Relaxed structures from a DFT study of La on Zr's site next to Y on Zr's site in HfZrO4 (Pc)

They can include metastable forms and reference structures, such as a clean host or a free molecule. Learned potentials proposed many of the starting structures, and made any amorphous part.

A periodic cell (Hf24LaO96YZr22), relaxed in HSE06:
144
Lattice="-5.2703 -10.0914 5.0721 -5.2277 5.0457 -10.1443 5.2845 -5.0457 -10.1443" pbc="T T T"
Zr -0.114 -1.18 -17.755
O -1.366 -4.844 -16.547
O -1.366 0.178 -16.472
O -0.704 -2.205 -15.942
Hf -2.529 -6.115 -15.358
Hf 0.191 -3.869 -15.211
Hf -2.414 -1.175 -15.203
O -3.897 -5.129 -13.995
O -1.342 -4.833 -14.039
O -3.801 -0.176 -13.947
O -1.181 0.172 -13.933
O -4.155 -7.63 -13.513
O -2.754 -7.222 -13.544
O 0.702 -2.887 -13.391
O -4.53 -2.832 -13.398
O -1.906 -2.157 -13.38
La -0.064 -6.287 -12.667
Zr -2.761 -3.854 -12.678
Zr 2.518 -3.851 -12.662
Zr -0.121 -1.181 -12.662
Zr -2.752 1.174 -12.672
Zr -5.439 -6.068 -12.648
Y -2.681 -9.107 -12.514
O -4.018 -5.21 -11.399
O 3.929 -4.842 -11.413
O -4.002 -0.176 -11.401
O -1.379 0.193 -11.4
O -4.047 -10.35 -11.336
O -1.25 -10.057 -11.291
O 1.353 -5.124 -11.326
O -1.434 -4.806 -11.326
O -5.96 -7.235 -10.909
O 1.933 -2.793 -10.871
O -3.322 2.188 -10.861
O -3.335 -2.833 -10.84
O -5.94 -2.171 -10.844
O -0.684 -2.16 -10.838
O -3.395 -7.902 -10.705
O -0.854 -7.378 -10.745
Hf 2.832 -6.199 -10.155
Hf -2.419 -11.33 -10.09
Hf 0.219 -8.964 -10.117
Hf -5.068 -8.912 -10.103
Hf -2.451 -6.227 -10.081
Hf -5.044 -3.841 -10.115
Hf 0.204 -3.836 -10.113
Hf -2.429 -1.165 -10.138
Hf -5.056 1.18 -10.145
O -3.826 -5.211 -8.863
O -6.438 -4.871 -8.889
O 4.1 -4.794 -8.872
O -3.82 -0.191 -8.87
O -6.434 0.185 -8.893
O -1.195 0.187 -8.877
O -3.81 -10.293 -8.848
O -1.178 -9.912 -8.819
O 1.466 -5.221 -8.848
O -1.16 -4.86 -8.846
O -7.169 -7.232 -8.351
O 3.348 -7.189 -8.361
O -1.902 -12.268 -8.311
O -4.575 -7.946 -8.26
O 0.719 -7.906 -8.338
O -4.551 -2.874 -8.293
O 0.762 -2.853 -8.322
O -7.155 -2.167 -8.313
O -1.899 -2.182 -8.333
O -4.554 2.162 -8.323
O -1.949 -7.171 -8.218
Zr -0.131 -11.294 -7.594
Zr -2.77 -8.913 -7.588
Zr 2.491 -8.863 -7.634
Zr -5.407 -6.235 -7.599
Zr -0.128 -6.213 -7.594
Zr -8.027 -3.872 -7.643
Zr -2.756 -3.864 -7.594
Zr 2.511 -3.859 -7.594
Zr -5.395 -1.167 -7.599
Zr -0.141 -1.173 -7.61
Zr -2.777 1.183 -7.593
O 1.219 -10.226 -6.372
O -4.002 -5.261 -6.351
O -9.264 -5.244 -6.376
O -4.02 -10.268 -6.326
O -1.387 -9.9 -6.307
O 1.248 -5.224 -6.326
O -6.662 -4.863 -6.348
O -1.38 -4.832 -6.323
O -4.044 -0.195 -6.334
O -1.401 0.16 -6.345
O -8.645 -2.826 -5.912
O -0.694 -12.279 -5.795
O 1.916 -7.892 -5.808
O -5.967 -7.235 -5.782
O -0.682 -7.186 -5.77
O -3.347 -2.86 -5.799
O 1.929 -2.862 -5.79
O -0.692 -2.185 -5.784
O -3.352 2.172 -5.785
O -3.32 -7.934 -5.739
O -6.018 -2.164 -5.64
Hf 0.212 -14.016 -5.164
Hf -2.432 -11.251 -5.066
Hf -5.077 -8.929 -5.077
Hf 0.164 -8.872 -5.071
Hf -7.699 -6.225 -5.058
Hf -2.434 -6.231 -5.088
Hf -5.071 -3.924 -5.11
Hf 0.19 -3.876 -5.076
Hf -2.432 -1.178 -5.084
O -9.168 -5.251 -3.853
O -3.73 -0.076 -3.871
O -3.832 -10.303 -3.803
O -1.252 -9.838 -3.791
O -3.81 -5.362 -3.822
O -6.414 -4.945 -3.832
O -1.202 -4.856 -3.808
O -1.164 0.16 -3.807
O -1.788 -12.283 -3.281
O -4.568 -3.146 -3.302
O 0.695 -2.886 -3.26
O -1.972 -2.171 -3.255
O -4.582 -7.979 -3.235
O -7.208 -7.211 -3.236
O -1.923 -7.207 -3.239
Zr -2.786 -3.926 -2.566
Zr -0.161 -1.212 -2.555
Zr -2.809 -8.885 -2.541
Zr -5.374 -6.266 -2.523
Zr -0.154 -6.21 -2.526
O -4.02 -10.296 -1.27
O -1.403 -9.876 -1.257
O -3.976 -5.262 -1.26
O -1.396 -4.845 -1.254
O -3.42 -2.791 -0.783
O -3.335 -7.916 -0.712
O -5.992 -7.326 -0.721
O -0.73 -2.179 -0.721
Hf -2.451 -11.276 -0.002
Hf -5.074 -8.954 -0.007
Hf -2.439 -6.224 0.001
O -3.83 -10.299 1.255
O -3.82 -5.226 1.269
O -4.569 -7.921 1.773

A periodic cell (Hf24LaO96YZr22, charge -2), relaxed in HSE06:
144
Lattice="-5.2703 -10.0914 5.0721 -5.2277 5.0457 -10.1443 5.2845 -5.0457 -10.1443" pbc="T T T"
Zr -0.124 -1.19 -17.74
O -1.351 -4.884 -16.509
O -1.369 0.189 -16.459
O -0.698 -2.183 -15.949
Hf -2.425 -6.212 -15.221
Hf 0.224 -3.864 -15.208
Hf -2.418 -1.176 -15.192
O -1.294 -4.74 -14.019
O -3.838 -5.263 -13.939
O -3.807 -0.182 -13.938
O -1.171 0.198 -13.946
O -2.015 -7.297 -13.497
O 0.668 -2.803 -13.455
O -4.591 -7.947 -13.401
O -4.523 -2.885 -13.397
O -1.946 -2.116 -13.351
Zr -2.786 -8.921 -12.696
Zr -5.381 -6.235 -12.664
Zr -2.744 -3.874 -12.675
Zr -0.132 -1.175 -12.671
Zr -2.757 1.179 -12.678
La -0.018 -6.284 -12.637
Y 2.576 -3.785 -12.621
O -4.026 -10.265 -11.418
O -1.361 -9.881 -11.433
O -4.024 -5.22 -11.399
O -4.008 -0.186 -11.413
O -1.388 0.213 -11.395
O 3.991 -4.919 -11.349
O -1.443 -4.794 -11.307
O 1.355 -5.125 -11.22
O -3.34 -7.884 -10.883
O -3.347 -2.834 -10.851
O -5.95 -2.189 -10.861
O -3.322 2.18 -10.865
O -5.95 -7.223 -10.841
O -0.704 -2.161 -10.848
O 1.864 -2.742 -10.714
O -0.761 -7.257 -10.571
Hf -2.413 -11.238 -10.168
Hf -2.431 -1.171 -10.152
Hf -5.053 -8.914 -10.145
Hf 0.224 -8.921 -10.117
Hf -2.446 -6.209 -10.09
Hf 2.833 -6.198 -10.129
Hf -5.053 -3.865 -10.142
Hf 0.2 -3.834 -10.079
Hf -5.061 1.163 -10.149
O -3.807 -10.24 -8.899
O -1.184 -9.813 -8.877
O -3.827 -5.206 -8.868
O -6.431 -4.865 -8.885
O 4.058 -4.86 -8.852
O -3.816 -0.183 -8.893
O -6.439 0.177 -8.886
O -1.195 0.185 -8.877
O 1.444 -5.241 -8.788
O -1.188 -4.849 -8.822
O -1.847 -12.12 -8.417
O -4.539 -7.905 -8.34
O 0.735 -7.932 -8.288
O -7.172 -7.214 -8.319
O 3.344 -7.232 -8.331
O -4.541 -2.875 -8.323
O -7.162 -2.177 -8.338
O -1.915 -2.166 -8.337
O -4.549 2.176 -8.348
O -1.975 -7.149 -8.185
O 0.692 -2.887 -8.239
Zr -0.149 -11.25 -7.623
Zr -2.768 -8.907 -7.598
Zr 2.502 -8.91 -7.582
Zr -5.397 -6.224 -7.618
Zr -0.134 -6.229 -7.591
Zr -8.027 -3.859 -7.609
Zr -2.754 -3.858 -7.595
Zr 2.489 -3.86 -7.575
Zr -5.387 -1.179 -7.604
Zr -0.152 -1.17 -7.594
Zr -2.779 1.189 -7.615
O -3.997 -5.253 -6.353
O -6.643 -4.868 -6.358
O -4.018 -0.171 -6.379
O 1.243 -10.274 -6.323
O -4.026 -10.248 -6.343
O -1.374 -9.891 -6.33
O -9.238 -5.253 -6.341
O 1.237 -5.24 -6.293
O -1.378 -4.849 -6.307
O -1.395 0.205 -6.34
O -0.75 -12.31 -5.84
O 1.939 -7.917 -5.763
O -5.948 -7.228 -5.793
O -0.669 -7.231 -5.754
O -8.623 -2.853 -5.824
O -3.325 -2.853 -5.813
O -5.955 -2.196 -5.778
O -0.693 -2.185 -5.795
O -3.34 2.233 -5.836
O -3.327 -7.932 -5.747
O 1.935 -2.87 -5.749
Hf 0.185 -13.98 -5.085
Hf -5.08 -8.918 -5.062
Hf 0.196 -8.928 -5.057
Hf -7.692 -6.222 -5.084
Hf -2.421 -6.249 -5.089
Hf -5.057 -3.912 -5.112
Hf 0.184 -3.871 -5.068
Hf -2.429 -1.155 -5.069
Hf -2.437 -11.233 -5.045
O -3.761 -0.098 -3.923
O -3.841 -10.28 -3.799
O -1.199 -9.899 -3.791
O -3.811 -5.379 -3.83
O -9.097 -5.244 -3.823
O -6.461 -4.9 -3.844
O -1.195 -4.877 -3.798
O -1.099 0.115 -3.836
O -7.18 -7.225 -3.278
O -1.91 -7.239 -3.251
O -4.496 -3.135 -3.341
O 0.698 -2.884 -3.255
O -1.951 -2.179 -3.26
O -1.943 -12.241 -3.225
O -4.573 -7.957 -3.226
Zr -5.401 -6.224 -2.555
Zr -2.771 -3.92 -2.566
Zr -2.786 -8.911 -2.528
Zr -0.145 -6.244 -2.53
Zr -0.146 -1.194 -2.52
O -4.036 -10.286 -1.253
O -1.414 -9.903 -1.257
O -4.008 -5.249 -1.264
O -1.4 -4.883 -1.255
O -3.406 -2.799 -0.796
O -3.33 -7.916 -0.712
O -5.961 -7.221 -0.742
O -0.746 -2.236 -0.724
Hf -2.455 -11.259 0.007
Hf -5.08 -8.911 -0.001
Hf -2.451 -6.227 0.001
O -3.804 -10.263 1.27
O -3.832 -5.228 1.272
O -4.567 -7.909 1.798

A periodic cell (Hf24LaO96YZr22), relaxed in DD-r2SCAN (20.5% exact exchange):
144
Lattice="-5.2573 -10.0683 5.0593 -5.2122 5.0342 -10.1186 5.2723 -5.0342 -10.1186" pbc="T T T"
Zr -0.11 -1.179 -17.71
O -1.352 -4.835 -16.503
O -1.351 0.178 -16.431
O -0.697 -2.199 -15.89
Hf -2.519 -6.104 -15.316
Hf 0.193 -3.866 -15.174
Hf -2.406 -1.173 -15.166
O -3.892 -5.126 -13.966
O -1.344 -4.812 -14.008
O -3.796 -0.186 -13.916
O -1.183 0.176 -13.902
O -4.137 -7.616 -13.471
O -2.735 -7.191 -13.493
O -4.526 -2.841 -13.353
O 0.692 -2.896 -13.347
O -1.909 -2.142 -13.335
La -0.069 -6.282 -12.647
Zr -5.42 -6.055 -12.62
Zr -2.752 -3.847 -12.646
Zr 2.513 -3.849 -12.633
Zr -0.118 -1.181 -12.63
Zr -2.742 1.166 -12.642
Y -2.666 -9.089 -12.487
O -3.997 -5.207 -11.37
O 3.927 -4.831 -11.385
O -3.981 -0.184 -11.373
O -1.365 0.192 -11.372
O -4.026 -10.333 -11.308
O -1.236 -10.033 -11.264
O 1.355 -5.123 -11.303
O -1.422 -4.794 -11.298
O -5.938 -7.219 -10.872
O -3.322 -2.835 -10.798
O 1.932 -2.797 -10.831
O -5.919 -2.164 -10.802
O -0.678 -2.155 -10.797
O -3.308 2.174 -10.82
O -3.377 -7.894 -10.665
O -0.842 -7.355 -10.7
Hf -2.412 -11.304 -10.066
Hf -5.054 -8.898 -10.079
Hf 0.222 -8.949 -10.092
Hf -2.444 -6.212 -10.057
Hf 2.826 -6.186 -10.131
Hf -5.031 -3.839 -10.09
Hf 0.204 -3.837 -10.093
Hf -2.421 -1.164 -10.113
Hf -5.041 1.171 -10.12
O -6.429 -4.856 -8.87
O 4.086 -4.777 -8.853
O -3.818 -0.201 -8.852
O -6.425 0.19 -8.873
O -1.198 0.191 -8.859
O -3.807 -10.28 -8.829
O -1.181 -9.885 -8.803
O -3.823 -5.209 -8.844
O 1.456 -5.219 -8.832
O -1.164 -4.845 -8.828
O -1.905 -12.232 -8.28
O 0.71 -7.903 -8.305
O -7.157 -7.208 -8.32
O 3.332 -7.163 -8.329
O -4.548 -2.883 -8.258
O 0.751 -2.862 -8.292
O -7.143 -2.154 -8.278
O -1.904 -2.168 -8.299
O -4.549 2.144 -8.294
O -4.571 -7.943 -8.23
O -1.953 -7.145 -8.186
Zr -0.129 -11.269 -7.578
Zr -2.761 -8.896 -7.573
Zr 2.487 -8.848 -7.615
Zr -5.391 -6.223 -7.581
Zr -0.126 -6.2 -7.577
Zr -8.004 -3.869 -7.626
Zr -2.748 -3.86 -7.574
Zr 2.505 -3.854 -7.576
Zr -5.377 -1.166 -7.581
Zr -0.138 -1.173 -7.593
Zr -2.767 1.176 -7.576
O 1.223 -10.208 -6.358
O -9.231 -5.239 -6.359
O -4 -10.252 -6.311
O -1.375 -9.877 -6.294
O -3.983 -5.256 -6.335
O 1.253 -5.219 -6.312
O -6.636 -4.851 -6.334
O -1.367 -4.82 -6.308
O -4.023 -0.203 -6.321
O -1.388 0.162 -6.329
O -8.614 -2.826 -5.885
O -0.687 -12.249 -5.768
O 1.915 -7.881 -5.781
O -5.947 -7.219 -5.756
O -3.334 -2.863 -5.765
O 1.929 -2.863 -5.763
O -0.685 -2.179 -5.756
O -3.34 2.16 -5.76
O -3.307 -7.924 -5.712
O -0.675 -7.168 -5.744
O -5.994 -2.157 -5.599
Hf 0.213 -13.986 -5.151
Hf -2.426 -11.227 -5.057
Hf -5.063 -8.914 -5.065
Hf 0.163 -8.857 -5.062
Hf -2.427 -6.219 -5.078
Hf -5.058 -3.922 -5.094
Hf 0.19 -3.873 -5.064
Hf -2.425 -1.175 -5.074
Hf -7.679 -6.212 -5.047
O -3.725 -0.083 -3.869
O -3.828 -10.291 -3.797
O -1.254 -9.814 -3.788
O -3.805 -5.362 -3.818
O -9.147 -5.244 -3.845
O -6.403 -4.937 -3.829
O -1.205 -4.843 -3.803
O -1.168 0.163 -3.8
O -1.791 -12.249 -3.265
O -4.573 -3.168 -3.271
O -4.579 -7.976 -3.216
O -7.198 -7.187 -3.217
O -1.925 -7.184 -3.22
O 0.684 -2.895 -3.24
O -1.98 -2.158 -3.235
Zr -2.775 -3.923 -2.559
Zr -2.8 -8.869 -2.535
Zr -5.357 -6.254 -2.518
Zr -0.152 -6.199 -2.521
Zr -0.16 -1.21 -2.549
O -4.001 -10.28 -1.267
O -1.391 -9.851 -1.255
O -3.956 -5.26 -1.257
O -1.384 -4.835 -1.251
O -3.404 -2.796 -0.766
O -3.322 -7.908 -0.695
O -5.972 -7.307 -0.704
O -0.724 -2.174 -0.707
Hf -2.445 -11.252 -0.004
Hf -5.062 -8.94 -0.008
Hf -2.434 -6.212 0.001
O -3.829 -10.288 1.248
O -3.819 -5.226 1.263
O -4.567 -7.919 1.78

A periodic cell (Hf24LaO96YZr22, charge -2), relaxed in DD-r2SCAN (20.5% exact exchange):
144
Lattice="-5.2573 -10.0683 5.0593 -5.2122 5.0342 -10.1186 5.2723 -5.0342 -10.1186" pbc="T T T"
Zr -0.118 -1.182 -17.699
O -1.333 -4.866 -16.468
O -1.353 0.196 -16.423
O -3.271 -2.867 -15.857
O -0.688 -2.17 -15.899
Hf -2.413 -6.194 -15.184
Hf 0.228 -3.854 -15.173
Hf -2.408 -1.168 -15.159
O -1.292 -4.72 -13.99
O -3.831 -5.254 -13.911
O -3.801 -0.186 -13.911
O -1.173 0.207 -13.919
O -2.019 -7.263 -13.452
O -4.584 -7.939 -13.359
O -4.516 -2.888 -13.355
O 0.66 -2.807 -13.412
O -1.945 -2.098 -13.31
Zr -2.773 -8.901 -12.669
Zr -2.746 1.177 -12.651
La -0.009 -6.27 -12.612
Zr -5.362 -6.216 -12.636
Zr -2.732 -3.863 -12.646
Y 2.576 -3.773 -12.593
Zr -0.127 -1.168 -12.644
O -4.003 -10.241 -11.392
O -1.344 -9.849 -11.406
O -4.002 -5.209 -11.373
O -3.986 -0.187 -11.388
O -1.373 0.219 -11.371
O 3.99 -4.904 -11.324
O -1.428 -4.776 -11.282
O 1.362 -5.112 -11.197
O -3.323 -7.867 -10.844
O -5.926 -7.199 -10.802
O -3.332 -2.829 -10.812
O -5.927 -2.177 -10.823
O -0.695 -2.148 -10.81
O -3.307 2.172 -10.828
O 1.868 -2.74 -10.674
O -0.747 -7.227 -10.525
Hf -2.404 -11.206 -10.145
Hf -5.037 -8.893 -10.123
Hf 0.226 -8.9 -10.096
Hf -2.438 -6.188 -10.069
Hf 2.828 -6.18 -10.108
Hf -5.038 -3.857 -10.12
Hf 0.201 -3.828 -10.059
Hf -2.422 -1.163 -10.13
Hf -5.045 1.159 -10.128
O -3.804 -10.223 -8.883
O -1.187 -9.781 -8.862
O -3.823 -5.2 -8.853
O -6.421 -4.844 -8.869
O -3.812 -0.189 -8.877
O -6.428 0.186 -8.87
O -1.198 0.195 -8.862
O 1.434 -5.234 -8.775
O -1.191 -4.828 -8.807
O 4.041 -4.838 -8.837
O -1.851 -12.076 -8.388
O -4.534 -7.897 -8.31
O 0.728 -7.925 -8.256
O -7.159 -7.184 -8.29
O 3.33 -7.202 -8.303
O -4.536 -2.878 -8.292
O -7.15 -2.158 -8.307
O -1.918 -2.146 -8.307
O -4.543 2.162 -8.32
O -1.978 -7.119 -8.155
O 0.683 -2.889 -8.211
Zr -0.144 -11.219 -7.608
Zr -2.758 -8.886 -7.583
Zr 2.5 -8.89 -7.567
Zr -5.38 -6.206 -7.602
Zr -0.131 -6.213 -7.579
Zr -8.003 -3.85 -7.594
Zr -2.744 -3.848 -7.579
Zr 2.485 -3.849 -7.563
Zr -5.37 -1.173 -7.588
Zr -0.148 -1.164 -7.58
Zr -2.769 1.188 -7.601
O -3.995 -0.174 -6.366
O 1.251 -10.252 -6.311
O -4.004 -10.228 -6.329
O -1.36 -9.862 -6.318
O -9.205 -5.242 -6.329
O -3.977 -5.243 -6.341
O 1.244 -5.23 -6.283
O -6.616 -4.851 -6.345
O -1.364 -4.832 -6.296
O -1.38 0.212 -6.328
O -0.744 -12.276 -5.817
O -5.927 -7.205 -5.768
O -3.311 -2.85 -5.783
O -8.594 -2.849 -5.799
O -0.686 -2.173 -5.771
O -3.327 2.228 -5.813
O -3.312 -7.918 -5.722
O -0.66 -7.208 -5.73
O 1.936 -2.866 -5.725
O -5.932 -2.184 -5.749
Hf 0.186 -13.947 -5.075
Hf -5.065 -8.897 -5.052
Hf -7.672 -6.204 -5.076
Hf -2.412 -6.231 -5.082
Hf -5.042 -3.905 -5.101
Hf 0.186 -3.863 -5.061
Hf -2.42 -1.146 -5.063
Hf -2.429 -11.202 -5.036
Hf 0.198 -8.908 -5.049
O -3.751 -0.096 -3.922
O -3.837 -10.26 -3.795
O -1.201 -9.866 -3.789
O -3.807 -5.373 -3.831
O -9.081 -5.238 -3.82
O -6.455 -4.879 -3.841
O -1.197 -4.857 -3.797
O -1.1 0.122 -3.833
O -7.168 -7.194 -3.261
O -4.501 -3.149 -3.317
O -1.944 -12.198 -3.208
O -4.568 -7.947 -3.209
O -1.911 -7.209 -3.236
O 0.687 -2.887 -3.241
O -1.959 -2.16 -3.243
Zr -5.384 -6.205 -2.552
Zr -2.76 -3.912 -2.563
Zr -2.776 -8.889 -2.526
Zr -0.142 -6.226 -2.528
Zr -0.144 -1.188 -2.519
O -4.016 -10.265 -1.253
O -1.4 -9.874 -1.257
O -3.987 -5.24 -1.264
O -1.387 -4.866 -1.256
O -3.393 -2.795 -0.786
O -3.316 -7.901 -0.699
O -5.941 -7.196 -0.729
O -0.74 -2.226 -0.713
Hf -2.448 -11.229 0.003
Hf -5.066 -8.89 -0.006
Hf -2.444 -6.208 -0.002
O -3.802 -10.245 1.26
O -3.829 -5.22 1.261
O -4.564 -7.899 1.801

A periodic cell (Hf24LaO96YZr22), relaxed in r2SCAN:
144
Lattice="-5.2808 -10.1022 5.078 -5.2348 5.0511 -10.1561 5.2962 -5.0511 -10.1561" pbc="T T T"
Zr -0.109 -1.183 -17.78
O -1.36 -4.852 -16.561
O -1.361 0.178 -16.489
O -0.698 -2.209 -15.946
Hf -2.53 -6.127 -15.375
Hf 0.194 -3.88 -15.232
Hf -2.414 -1.177 -15.225
O -1.347 -4.827 -14.06
O -3.906 -5.144 -14.019
O -3.808 -0.19 -13.968
O -1.182 0.179 -13.954
O -4.165 -7.648 -13.519
O -2.733 -7.214 -13.542
O -4.549 -2.853 -13.402
O 0.69 -2.911 -13.395
O -1.92 -2.147 -13.384
La -0.07 -6.303 -12.693
Zr -5.444 -6.071 -12.67
Zr -2.762 -3.861 -12.696
Zr 2.525 -3.863 -12.682
Zr -0.116 -1.185 -12.681
Zr -2.752 1.17 -12.691
Y -2.678 -9.123 -12.536
O -4.016 -5.226 -11.409
O 3.942 -4.847 -11.424
O -4.001 -0.186 -11.412
O -1.373 0.193 -11.412
O -4.047 -10.367 -11.349
O -1.244 -10.065 -11.302
O 1.358 -5.141 -11.342
O -1.429 -4.811 -11.339
O -5.963 -7.246 -10.91
O 1.942 -2.803 -10.869
O -3.321 2.183 -10.858
O -3.335 -2.843 -10.834
O -5.944 -2.174 -10.84
O -0.68 -2.165 -10.834
O -3.388 -7.92 -10.701
O -0.841 -7.379 -10.733
Hf 2.84 -6.209 -10.172
Hf -2.43 -1.168 -10.153
Hf -5.061 1.175 -10.161
Hf -2.42 -11.343 -10.106
Hf 0.226 -8.98 -10.13
Hf -5.073 -8.926 -10.12
Hf -2.452 -6.233 -10.095
Hf -5.05 -3.852 -10.13
Hf 0.207 -3.849 -10.132
O -3.819 -10.318 -8.862
O -3.834 -5.23 -8.876
O 1.469 -5.239 -8.864
O -6.452 -4.871 -8.903
O -1.164 -4.859 -8.861
O 4.111 -4.786 -8.883
O -3.83 -0.205 -8.885
O -6.449 0.193 -8.907
O -1.199 0.194 -8.891
O -1.181 -9.916 -8.834
O -7.192 -7.23 -8.352
O 3.344 -7.184 -8.361
O -1.918 -12.271 -8.311
O -4.594 -7.971 -8.262
O 0.711 -7.933 -8.335
O -4.571 -2.895 -8.29
O 0.751 -2.874 -8.322
O -7.179 -2.159 -8.311
O -1.916 -2.173 -8.33
O -4.573 2.148 -8.325
O -1.964 -7.167 -8.215
Zr -8.038 -3.882 -7.658
Zr -0.128 -11.309 -7.608
Zr -2.772 -8.927 -7.604
Zr 2.5 -8.878 -7.646
Zr -5.413 -6.243 -7.611
Zr -0.125 -6.221 -7.607
Zr -2.759 -3.873 -7.605
Zr 2.518 -3.868 -7.607
Zr -5.401 -1.168 -7.613
Zr -0.138 -1.177 -7.623
Zr -2.779 1.18 -7.607
O 1.226 -10.243 -6.38
O -9.274 -5.259 -6.382
O -4.004 -5.274 -6.355
O -6.669 -4.867 -6.354
O -4.02 -10.286 -6.332
O -1.383 -9.909 -6.314
O 1.256 -5.237 -6.332
O -1.376 -4.834 -6.329
O -4.045 -0.204 -6.341
O -1.398 0.163 -6.349
O -8.653 -2.835 -5.906
O -0.69 -12.293 -5.787
O 1.924 -7.904 -5.8
O -5.974 -7.246 -5.776
O -0.679 -7.193 -5.761
O -3.35 -2.87 -5.785
O 1.937 -2.87 -5.782
O -0.689 -2.188 -5.774
O -3.355 2.17 -5.778
O -3.322 -7.947 -5.731
O -6.023 -2.168 -5.619
Hf 0.217 -14.035 -5.174
Hf -2.434 -11.264 -5.078
Hf -5.084 -8.944 -5.087
Hf 0.166 -8.887 -5.084
Hf -7.711 -6.233 -5.069
Hf -2.437 -6.239 -5.099
Hf -5.081 -3.932 -5.114
Hf 0.192 -3.886 -5.086
Hf -2.436 -1.18 -5.094
O -9.184 -5.266 -3.862
O -3.74 -0.087 -3.882
O -3.841 -10.329 -3.811
O -1.257 -9.839 -3.803
O -3.817 -5.382 -3.831
O -6.428 -4.952 -3.843
O -1.207 -4.856 -3.818
O -1.17 0.167 -3.814
O -1.802 -12.286 -3.276
O -4.595 -3.177 -3.283
O 0.684 -2.908 -3.252
O -4.603 -8.004 -3.229
O -7.234 -7.208 -3.228
O -1.938 -7.204 -3.231
O -1.992 -2.164 -3.247
Zr -2.786 -3.937 -2.572
Zr -0.16 -1.215 -2.562
Zr -2.813 -8.898 -2.547
Zr -5.38 -6.273 -2.53
Zr -0.152 -6.219 -2.534
O -4.022 -10.316 -1.27
O -1.4 -9.883 -1.257
O -3.976 -5.278 -1.259
O -1.392 -4.85 -1.253
O -3.418 -2.803 -0.765
O -3.338 -7.932 -0.695
O -5.999 -7.335 -0.705
O -0.727 -2.184 -0.707
Hf -2.453 -11.29 -0.007
Hf -5.084 -8.971 -0.01
Hf -2.442 -6.233 -0.002
O -3.842 -10.326 1.252
O -3.831 -5.246 1.268
O -4.592 -7.949 1.785
